Zr3Al4C6 (R-3m); r2SCAN; thermal expansion at 300 K (a): 4.9 ppm/K; thermal expansion at 300 K (b): 4.9 ppm/K; thermal expansion at 300 K (c): 7.8 ppm/K